GFN1-xTB (tight binding) run on open-framework Si (Si24), neutral vacancy (site 3 of 3), 36-atom cell, chemical potentials of the pure elements finished: formation energy = 2.58 eV
PBEsol run on wurtzite MgO in P6_3mc, neutral H interstitial, O-rich case, periodic cell with 36 atoms finished: formation energy = 2.50 eV